rev-vdW-DF2//r²SCAN+rVV10 gives the etch reaction ZrO2(s) + 4 Htfac(g) → Zr(tfac)4(g) + 2 H2O(g) (tfac = trifluoroacetylacetonate) of ZrO<sub>2</sub> (bulk) [P21/c] (remark: only r2SCAN+rVV10 has a lab check's verdict) an overall reaction energy per atom removed of -0.26 eV. rev-vdW-DF2//r²SCAN+rVV10 predicts that the etch reaction MnCl2(s) + CH3OH(g) → MnCl(OCH3)(g) + HCl(g) of bulk MnCl2 [R-3m] (remark: only r2SCAN+rVV10 has a lab check's verdict) has an overall reaction energy per atom removed of 2.60 eV. HSE06-D3(BJ)//r²SCAN+rVV10 gives the reaction Sn* + 4 F* + Zn(C2H5)2(g) → Sn vacancy + SnF3(C2H5)(g) + ZnF(C2H5)(g) at a top Sn atom (originally bonded to 5 O and 1 F) on SnO<sub>2</sub>(110) (rutile, fluorinated, F coverage 9.3 nm⁻²) (surface unit cell of 1.29 nm²) (remark: r2SCAN+rVV10 missed its lab check on which materials etch; sensitive to the slab's thickness) an overall reaction energy per atom removed of 4.67 eV. HSE06-D3(BJ)//r²SCAN+rVV10 predicts that the etch reaction ZrF4(s) + en(g) → ZrF4(en)(g) (en = ethylenediamine) of ZrF<sub>4</sub> (bulk) [C2/c] (remark: only r2SCAN+rVV10 has a lab check's verdict) has an overall reaction energy per atom removed of 0.52 eV. r²SCAN+rVV10 gives the etch reaction 1/2 Cr2O3(s) + 3 CH3COOH(g) → Cr(CH3COO)3(g) + 1.5 H2O(g) of bulk Cr2O3 [R-3c] (remark: the last uptake includes an O atom's return to its site) an overall reaction energy per atom removed of 0.50 eV. ωB97M-V//r²SCAN+rVV10 gives the reaction Sn* + 4 F* + 3 HI(g) → Sn vacancy + SnFI3(g) + 3 HF(g) at a top Sn atom (originally bonded to 6 F) on SnF4(001) (1.65 nm² cell) (remark: r2SCAN+rVV10 missed its lab check on which materials etch) an overall reaction energy per atom removed of 2.29 eV. ωB97M-V//r²SCAN+rVV10 predicts that the reaction Al* + 3 F* + C2H6(g) → Al vacancy + AlF2(C2H5)(g) + HF(g) at a top Al atom (originally bonded to 6 F) on 6-coordinate surface site on α-AlF<sub>3</sub>(01-12) (surface unit cell of 1.92 nm²) (remark: r2SCAN+rVV10 missed its lab check on which materials etch) has an overall reaction energy per atom removed of 7.32 eV. rev-vdW-DF2//r²SCAN+rVV10 predicts that the reaction Sc* + 3 F* + SiI4(g) → Sc vacancy + ScF2I(g) + SiFI3(g) at a top Sc atom (originally bonded to 6 F) on ScF<sub>3</sub>(100) surface at a six-coordinate site (surface unit cell of 1.62 nm²) (remark: r2SCAN+rVV10 missed its lab check on which materials etch; includes a rearrangement of the surface; the vacancy's form may be peculiar to r2SCAN+rVV10) has an overall reaction energy per atom removed of 4.09 eV. rev-vdW-DF2//r²SCAN+rVV10 predicts that the etch reaction CoCl2(s) + H2O(g) → CoCl(OH)(g) + HCl(g) of CoCl<sub>2</sub> (bulk) [R-3m] (remark: only r2SCAN+rVV10 has a lab check's verdict) has an overall reaction energy per atom removed of 2.62 eV. RPBE//r²SCAN+rVV10 gives the reaction Li* + F* + Hdmae(g) → Li vacancy + Li(dmae)(g) + HF(g) (dmae = 2-dimethylaminoethoxide) at a top Li atom (originally bonded to 5 F) on LiF(100) (1.18 nm² cell) (remark: r2SCAN+rVV10 missed its lab check on which materials etch) an overall reaction energy per atom removed of 3.64 eV. rev-vdW-DF2//r²SCAN+rVV10 predicts that the reaction Ga* + 3 F* + 3 Zn(C2H5)2(g) → Ga vacancy + Ga(C2H5)3(g) + 3 ZnF(C2H5)(g) at a top Ga atom (originally bonded to 5 F) on amorphous GaF<sub>3</sub> (a-GaF<sub>3</sub>) (surface unit cell of 1.39 nm²) (remark: r2SCAN+rVV10 missed its lab check on which materials etch; one site of one small amorphous model) has an overall reaction energy per atom removed of 1.64 eV. rev-vdW-DF2//r²SCAN+rVV10 predicts that the reaction Zn* + 2 F* + Si(CH3)3(OCH3)(g) → ZnF(OCH3)(g) + SiF(CH3)3(g) at the added Zn atom (originally bonded to 5 F) on ZnF<sub>2</sub>(110) with a single extra ZnF<sub>2</sub> formula unit (surface unit cell of 1.65 nm²) (remark: r2SCAN+rVV10 missed its lab check on which materials etch) has an overall reaction energy per atom removed of 1.61 eV.